1. Pd3B [Cmcm], (0 0 1) surface plane: r2SCAN meta-GGA workfunction 5.01 eV
2. La6Cu5Sb8 [P2221], (210) surface: r2SCAN meta-GGA workfunction 3.92 eV
3. Pb2ZnSi2O7 [Fddd]: r2SCAN meta-GGA average volume per atom 14.1 A^3/atom
4. Mo2GaB2 [Cmmm]: r2SCAN meta-GGA ρ 8.50 g/cm^3, energy relative to the most stable decomposition products 113 meV/atom, E_coh 5.61 eV per atom, DOS at EF 0.44 per eV per atom